Computed values

compound	space group	theory	calculated energy gap [eV]
MgNiO₆Ti₂	#146	DFT (PBEsol)	1.20